With PET-MAD-S 1.6 (machine-learned potential), we obtain for tetragonal CuGa₅Se₈ in P4̄2m an average volume per atom of 24.0 Å3/atom.
With mBJ, we obtain for monoclinic ZrGeSi₄N₈ in Pm (+2% uniaxial strain along [001]) a theoretical energy gap of 3.22 eV.